Computed values

We ran DFT-r2SCAN on Zr3In3Al2 (space group P-62m) and found that its ρλ figure of merit along the worst transport axis is 78.0 ×10⁻¹⁶ Ω m².
When Y2Pt4Al3Sn (space group P-4m2) is calculated with DFT-r2SCAN, the ρλ figure of merit along the worst transport axis is 68.0 ×10⁻¹⁶ Ω m².